According to r2SCAN+rVV10, triclinic C15H13NO3 in P-1 has an average Bader charge of C of 0.05 e, an average Bader charge of H of 0.07 e, an average Bader charge of O of -0.71 e and an average Bader charge of N of 0.43 e. According to r2SCAN, Ba6Sr8Ca in R-3 has an average Bader charge of Ba of 0.33 e, an average Bader charge of Sr of -0.09 e and an average Bader charge of Ca of -1.27 e. According to r2SCAN, rhombohedral HfCu8Au3 in R3m has an average Bader charge of Hf of 1.79 e, an average Bader charge of Cu of -0.04 e and an average Bader charge of Au of -0.50 e. According to r2SCAN+rVV10, cubic Cs2TlIrBr6 in Fm-3m has an average Bader charge of Cs of 0.86 e, an average Bader charge of Tl of 0.72 e, an average Bader charge of Ir of 0.68 e and an average Bader charge of Br of -0.52 e. According to r2SCAN, townendite (Na8ZrSi6O18) has an average Bader charge of Na of 0.89 e, an average Bader charge of Zr of 2.77 e, an average Bader charge of Si of 3.32 e and an average Bader charge of O of -1.66 e. According to r2SCAN, triclinic RaGa2SiS6 in P1 has an average Bader charge of Ra of 1.62 e, an average Bader charge of Ga of 1.31 e, an average Bader charge of Si of 2.69 e and an average Bader charge of S of -1.15 e. According to r2SCAN, Nb3Ir2Pt in P4/mmm has an average Bader charge of Nb of 1.19 e, an average Bader charge of Ir of -1.22 e and an average Bader charge of Pt of -1.12 e. At the r2SCAN level, orthorhombic CuAu5 in Amm2 shows an average Bader charge of Cu of 0.40 e and an average Bader charge of Au of -0.08 e. At the r2SCAN level, Hf2MnAl in P4/mmm shows an average Bader charge of Hf of 1.02 e, an average Bader charge of Mn of -1.18 e and an average Bader charge of Al of -0.85 e. According to r2SCAN, orthorhombic Y2Zn3In3 in Pmmm has an average Bader charge of Y of 1.49 e, an average Bader charge of Zn of -0.46 e and an average Bader charge of In of -0.53 e. At the r2SCAN level, monoclinic KAmHfZrO6 in Cm shows an average Bader charge of K of 0.83 e, an average Bader charge of Am of 2.06 e, an average Bader charge of Hf of 2.69 e, an average Bader charge of Zr of 2.64 e and an average Bader charge of O of -1.37 e. According to r2SCAN, orthorhombic Nb5Rh6Pd in Immm has an average Bader charge of Nb of 1.13 e, an average Bader charge of Rh of -0.86 e and an average Bader charge of Pd of -0.47 e. According to r2SCAN, monoclinic K2Nb3O5Cl7 in C2/c has an average Bader charge of K of 0.90 e, an average Bader charge of Nb of 2.75 e, an average Bader charge of O of -1.10 e and an average Bader charge of Cl of -0.65 e. At the r2SCAN+U level, trigonal K3SrNp2O9 in P3m1 shows an average Bader charge of K of 0.87 e, an average Bader charge of Sr of 1.63 e, an average Bader charge of Np of 2.87 e and an average Bader charge of O of -1.11 e. According to r2SCAN, GdHg3 in P63/mmc has an average Bader charge of Gd of 1.59 e and an average Bader charge of Hg of -0.53 e. At the r2SCAN level, LaIr2O6 in P-31m shows an average Bader charge of La of 2.28 e, an average Bader charge of Ir of 1.91 e and an average Bader charge of O of -1.02 e. At the r2SCAN+rVV10 level, orthorhombic SiSe in Cmc21 shows an average Bader charge of Si of 1.09 e and an average Bader charge of Se of -1.09 e. At the r2SCAN+rVV10 level, orthorhombic Ba3YTe4 in Cmmm shows an average Bader charge of Ba of 1.33 e, an average Bader charge of Y of 1.81 e and an average Bader charge of Te of -1.45 e. According to r2SCAN, orthorhombic NaIn3S5 in Pbam has an average Bader charge of Na of 0.87 e, an average Bader charge of In of 1.44 e and an average Bader charge of S of -1.04 e. According to r2SCAN, tetragonal Y2NiZn7 in P-4m2 has an average Bader charge of Y of 1.72 e, an average Bader charge of Ni of -0.57 e and an average Bader charge of Zn of -0.41 e. According to r2SCAN, orthorhombic CsAuF4 in Immm has an average Bader charge of Cs of 0.95 e, an average Bader charge of Au of 1.53 e and an average Bader charge of F of -0.62 e. According to r2SCAN, tetragonal Ni2MnAl in I4/mmm has an average Bader charge of Ni of -1.15 e, an average Bader charge of Mn of 0.55 e and an average Bader charge of Al of 1.75 e. At the r2SCAN level, orthorhombic RhIrO4 in Cmmm shows an average Bader charge of Rh of 1.61 e, an average Bader charge of Ir of 1.97 e and an average Bader charge of O of -0.90 e. According to r2SCAN, triclinic ScZr9O20 in P1 has an average Bader charge of Sc of 2.14 e, an average Bader charge of Zr of 2.70 e and an average Bader charge of O of -1.32 e.